Calculated properties

DFT-r2SCAN predicts that an O atom (bonded to 3 In and 1 Zn at 1.98 to 2.25 Å) in amorphous In-Zn oxide (In:Zn = 5:1) (defect-free, quenched sample 7) (remark: such values missed their lab check; a learned potential made the glass) has a ¹⁷O quadrupolar coupling constant C_Q of 1.81 MHz and a ηQ of 0.35.
DFT-HSE06 gives vanadium (V, which isn't a vacancy) on Al's site in MgAl2O4 spinel (Fd-3m) (remark: this method missed its lab check) a maximum stable charge state, q_max of 2 e and a lowest stable charge state of -1 e.
PBEsol on rescaled r2SCAN geometries predicts that interstitial C paired with interstitial N in RuAl (Pm-3m) (CsCl type structure, 108-site supercell, 4.21 Å apart, sharing 1 host neighbour, C beside 2 Al and 4 Ru, N beside 2 Al and 4 Ru) (remark: not checked against measurements) has a binding energy (positive for attraction) of 0.000 eV.
DFT-r2SCAN predicts that the 10 O atoms (those within 4 Å of the defect) at an O vacancy (charge +2; the missing O was bonded to 4 In; nearest metals In at 2.1 Å, In at 2.3 Å, In at 2.5 Å, In at 2.6 Å and In at 3.3 Å) in indium zinc oxide (amorphous, 2 In per 1 Zn) (remark: not checked against measurements; a learned potential made the glass; without the cell's charged background, about 0.2 eV higher per unit of positive charge) has an average initial-state O 1s BE shift vs. the same atoms in the defect-free cell of 0.36 eV.
r2SCAN+rVV10 gives the Ru/o-HfO2/Ru stack in short circuit ((111)-oriented Pca2_1 film, (0001)-oriented metal) (6 cation planes thick, hcp Ru strained to fit the film, abrupt single-domain model, polarization counted from cubic fluorite, with 1/2 O added for each outermost cation at its top interface, polarized toward the top interface, at the interface that the polarization points toward) (remark: not checked against measurements) a distance along the interface normal from the film's last cations to the 1st electrode layer of 3.07 Å, a rumpling of the electrode's first atomic plane of 0.16 Å, a net charge of the nearer electrode half by Bader partitioning, normalised to interface area of 3.04 e/nm², an average Bader charge of the film's outermost O atoms of -1.22 e and a maximum protrusion of film oxygen beyond the film's outermost cations of 1.54 Å.
LAK on r2SCAN geometries predicts that Cl-substituted ZnSe (F-43m, 1.56% Cl occupancy on the Se site, 3.4×10²⁰ cm⁻³) (periodic neutral impurities, r2SCAN lattice of the undoped host, spin-orbit coupling neglected) (remark: not checked against measurements) has a relative band velocity at EF (doped/undoped, with the dopant-array band-folding correction) of 0.97, a spectral weight of the unfolded band at the Fermi surface of 90 %, a Cl character of the band at the Fermi surface of 2.2 % and a Fermi-surface band character from the original atom on the dopant site, before substitution of 0.9 %.
PBEsol ΔSCF on r2SCAN+rVV10 geometries predicts that a C atom (in C12H29N3Ta; bonded to 3 H and C; one of 7 alike) of the adsorbed product of the step O-H* + Ta(NtBu)(NEt2)3 → O-Ta(NtBu)(NEt2)2* + HNEt2 on hydroxylated monoclinic HfO2(-111) surface (2.3 terminal OH/nm², 2.3 bridging OH/nm²) (at a coverage of 0.76/nm²) (remark: its lab check passed, but had no case like this; the product may have lower forms) has a C 1s core ionization energy (relative to the vacuum level of the surface with no adsorbate, calibrated using one experimental peak) of 289.90 eV.
HISS gives the V_Al-C_N complex in AlN (overall spin moment 1 μB when the defect charge is -1, 0 μB when it is -2) (remark: one charge is never the lowest (negative U); such values missed their lab check) a vertical emission energy for radiative electron capture at charge state -1 of 2.87 eV, a vertical optical ionization energy, electron to the conduction band, initial charge state -2 of 4.54 eV, a vertical emission energy for radiative hole capture at charge state -2 of 2.08 eV and an E_abs for hole photoemission to the valence band from q = -1 (vertical) of 3.75 eV.
one-shot HSE06 on r2SCAN+rVV10 orbitals and geometries gives a P-3m1 hexagonal La2O3 (10-11) film, free-standing, 6 cation layers (5 H2O adsorbed per side per 55 Å², (2×1) surface unit cell, indices of the 3.9 × 3.9 × 6.1 Å bulk cell) (remark: not checked against measurements; sensitive to the arrangement of H) a Δ(E_vac − E_VBM) relative to the bare film (bulk VBM, mean of the two faces) of 3.41 eV.
LAK with a full core hole on r2SCAN geometries gives an O atom (neighbours Zn at 2.03 Å (which has 4 O), In at 2.10 Å (5 O), Zn at 2.10 Å (4 O), In at 2.20 Å (5 O)) in amorphous In-Zn oxide (In:Zn = 1:1) (defect-free, quenched sample 7, 1 eV broadening, energy scale calibrated to ZnO's measured peak) (remark: not checked against measurements; a learned potential made the glass) a peak absorption cross section at the oxygen K edge (1st peak out of 3) of 0.91 Mb, an O K-edge XANES peak height (absolute cross section, 2nd of 3 peaks) of 0.79 Mb and an O K-edge XANES peak cross-section (peak 3 of 3) of 0.48 Mb.
DFT-r2SCAN predicts that interphase-boundary diffusion of N along coincidence-matched Rh(111)/Al-terminated α-Al2O3(0001) (3:1 lattice match, 30° rotation, strains of -2.2% and -2.2% in Al2O3) (remark: this method missed its lab check; an idealized interface; some host atoms leave their sites in the lowest form; the cell's two interfaces act on each other across the thin layer) has an energy of the N interstitial relative to the lowest-energy N configuration there of 0.00 eV.
HSE06 on r2SCAN geometries gives zinc interstitial in amorphous La2Si2O7 (Fermi level in the centre of the gap) (remark: not checked against measurements; a learned potential made the glass) a lowest-energy charge state of 2 e.
HSE06 on r2SCAN+rVV10 geometries gives a slab model of the tetragonal ZrO2 (110) surface (P42/nmc, free-standing, 6 cation layers) (indices for (a, b, c) = (3.6, 3.6, 5.2) Å, 1 HCl(ads) per 26 Å² on each side) (remark: not checked against measurements; the bare film is only metastable; it may have no barrier to the lower form; sensitive to the arrangement of H; only metastable) a Δ(E_vac − E_VBM) relative to the bare film (bulk VBM, mean of the two faces) of -0.27 eV.
LAK on r2SCAN geometries predicts that an O atom (bonded to 4 Zn; 2.90 Å from the defect) at an O vacancy with one H 3.7 Å away (charge -1; as H on metal; the missing O was bonded to 2 In and 2 Zn; the metals nearest to the vacant site are Zn at 1.8 Å, In at 2.0 Å, Zn at 2.3 Å, In at 2.7 Å and In at 3.4 Å) in amorphous oxide with a metal composition of In:Ga:Zn = 5:1:6 (remark: such values missed their lab check; a learned potential made the glass; it may ionize in a larger cell; metals trap two of the electrons, and in HSE06 such forms are almost never as stable as charge +1; the sign means little, as η is near 1) has a ¹⁷O quadrupolar coupling constant C_Q of 2.30 MHz.
LAK with a full core hole on r2SCAN geometries gives an O atom (neighbours Ga at 1.87 Å (which has 4 O), Ga at 1.88 Å (4 O), In at 2.16 Å (5 O); 2.72 Å from the defect) at an O vacancy (charge +2; the missing O was bonded to 2 In and 1 Ga; nearest metals In at 2.2 Å, Ga at 2.8 Å, In at 3.0 Å, Zn at 3.2 Å and Ga at 3.3 Å) in amorphous In-Ga-Zn oxide (In:Ga:Zn = 1:3:2) (1 eV broadening, energy scale calibrated to ZnO's measured peak) (remark: not checked against measurements; a learned potential made the glass) a peak absorption cross section at the oxygen K edge (1st peak out of 2) of 1.22 Mb and an O K-edge XANES peak height (absolute cross section, 2nd of 2 peaks) of 0.47 Mb.
r2SCAN molecular dynamics gives the recoil ejection of Al(OH) from the surface of hydroxylated α-Al2O3(0001), with 5.1 terminal OH and 5.1 bridging OH per nm² (one run with Al(OH) recoiling as a unit at an initial 14.98 eV along the outward normal, bound to the surface by 3 Al–O bonds, its Al starting 2.31 Å below the uppermost atom, 1.37 nm² supercell at 0 K) a maximum substrate atom displacement at the moment of Al(OH) escape of 0.54 Å.
a mean-field microkinetic model on rev-vdW-DF2 (worse than guessing on published processes) gives the thermal Ir ALD recipe on Ir(111) with Ir(HFAC)(CO)2 dosed first and O3 second (doses: 10 Pa for 2 s then 100 Pa for 10 s, with 5 s purges, hfac: hexafluoroacetylacetonate) (remark: this model missed its lab check; the model has no sink for the precursor's carbon, so any that stays limits growth; saturation is unsure, as dense layers rebuild the surface; no growth of Ir, with solid IrO2 favoured; that may be false, as this functional puts deposition too far uphill) a net growth per cycle (GPC) of Ir at 100 °C of 0.00 atoms/nm² and a net growth per cycle (GPC) of Ir at 200 °C of 0.00 atoms/nm².
binary-encounter-Bethe (BEB) theory on Hartree-Fock orbitals with an ωB97M-V threshold gives gaseous Hf(NEtMe) (name: (ethylmethylamido)hafnium) (remark: not checked against measurements) a total electron-impact ionization cross section Q_ion(8 eV) of 1.43 Å² and a total electron-impact ionization cross section Q_ion(10 eV) of 3.00 Å².
r2SCAN+rVV10 predicts that the band of the rock of CH3 bonded to Si (the 3rd highest in wavenumber of 3 such; one mode per cell) at the reacting site after the step O-H* + SiMe3(NMe2) → O-SiMe3* + HNMe2 on Si0.5Ge0.5(100) surface with OH on the dimer Si and H on the dimer Ge, in a zigzag pattern along each row (1.2 nm² per periodic cell) (remark: one random arrangement of the alloy; the product may have lower forms) has a wave number (harmonic) of 688 1/cm and a vibrational wavenumber in the harmonic approximation with hydrogen exchanged for deuterium of 516 1/cm.
HSE06 on r2SCAN+rVV10 geometries gives polar o-ZrO2 with 6.25% of the cations replaced by Ga and 1.56% of the O sites left vacant as compensation (ε = 0% (biaxial), (001) film, Zr30Ga2O63 SQS supercell, uniform P reversal, oxygen moving across the cation planes via a Pbcm structure) (remark: not checked against measurements) an activation barrier for ferroelectric switching of 163.0 meV per formula unit.
transition-state theory on ωB97M-V//r2SCAN+rVV10 predicts that the reaction O-AlEt2* + O3 → O-AlEt(CH2CH2-OOOH)* (oxidant's insertion; following O-H* + AlEt3 → O-AlEt2* + C2H6; the grafted Al is bonded to one O and one OH of the surface) on SiO2(101) surface (α-cristobalite) bearing 4.9 OH/nm² as single silanols (in-plane supercell area 1.63 nm²) (remark: not checked against measurements; a higher saddle may lie on the way; a lower path may exist; a spin crossing wasn't calculated; a structure isn't fully relaxed; an electron probably moves on adsorption; its electronic state is in doubt; one determinant describes ozone poorly; the surface has already gained unpaired spins) has a log10 of the rate coefficient in s⁻¹ for crossing the barrier out of the adsorbed state at 100 °C of -2.1, a log10 of the rate coefficient in s⁻¹ for crossing the barrier out of the adsorbed state at 200 °C of 0.7, a log10 of the rate coefficient in s⁻¹ for crossing the barrier out of the adsorbed state at 300 °C of 2.6 and a log10 of the rate coefficient in s⁻¹ for crossing the barrier out of the adsorbed state at 400 °C of 3.9.
DFT-HSE06 gives an O atom (bonded to 2 Si at 1.62 Å with an angle of 147°; 3.4 Å from the defect's centre; 2.5 Å into the amorphous SiO2 from the Si0.75Ge0.25/SiO2 interface at the channel's upper face) at a Si dangling bond (backed by one Ge, one O and one Si) with added CH3 (charge 0; 0.2 Å into the amorphous SiO2 from the Si0.75Ge0.25/SiO2 interface at the channel's upper face) in a stack of HfO2/SiO2 on Si0.75Ge0.25(001) strained to Si (remark: one small model of the interface; the alloy is an ordered stand-in) an O IAO charge (ground state) of -0.92 e.
LAK with a full core hole on r2SCAN geometries gives an O atom (neighbours Zn at 1.89 Å (which has 4 O), Zn at 1.91 Å (4 O), In at 2.13 Å (6 O)) in a-InGaZnO4 at a low density of 5.53 g/cm³ (defect-free quenched configuration #8, spectral broadening 1 eV, measured ZnO peak used as the energy calibration standard) (remark: not checked against measurements; a learned potential made the glass) a peak absorption cross section at the oxygen K edge (1st peak out of 3) of 0.91 Mb, an O K-edge XANES peak height (absolute cross section, 2nd of 3 peaks) of 0.84 Mb and an O K-edge XANES peak cross-section (peak 3 of 3) of 0.66 Mb.
DFT-r2SCAN predicts that InAlP2:S (space group P-4m2) with S substituting 6.25% of P, [S_P] = 1.4×10²¹ cm⁻³ (ordered alloy phase, periodic dopants in the neutral charge state, undoped r2SCAN lattice vectors, spin-orbit effects omitted) (remark: the same calculation in HSE06 missed its lab check) has a computed dopant-induced band-gap change ΔEg between host-derived band edges of 0.030 eV.